Calculated properties

Formula  Symmetry  System  Theory  Remark  Result
CoWO₃(BO₃)  C2/m  -  r²SCAN+U  the magnetic order is undecided  magnetic moment 0.0 μB/atom
NbMn₂  I4/mmm  -  r²SCAN+rVV10  -  volume 15 Å³/atom
Ti₂N₂S  P3̄m1  -  DFT-r2SCAN  -  theoretical band gap 0.0 eV
YNiZn₄  P6̄m2  -  DFT-r2SCAN  -  formation energy -0.4 eV/atom
SrFe₂SiO₅  C2/c  -  r²SCAN+U  -  volume 15 Å³/atom
La₂MnIrN₄  P4/mmm  -  DFT-r2SCAN  -  density 8.66 g/cm³; energy above competing phases 79 meV/atom; cohesive energy 5.61 eV/atom; states at Fermi level 0.41 per eV per atom
BaCuO2  P6/mmm  double counting: following, kelvin: 600  r²SCAN+DMFT at 600 K  -  magnetic ions' share of the states at the poorer edge of the gap by DMFT, taken as 0 if there is no gap or a wide band sets it 0.00 %
Au2ZrGeNbAsO10  P21  no spin  DFT-r2SCAN  -  density 7.57 g/cm³; cohesive energy 5.23 eV/atom